ordered Sc0.4In0.4Ga0.2N (R3m), (0001)-plane biaxial strain: -0.75% / LDA / hole conductivity effective mass (directional harmonic mean): 0.448 mₑ / total energy per atom referenced to zero strain: 2.078 meV/atom / average in-plane normal stress (+ tensile, − compressive): -3.723 GPa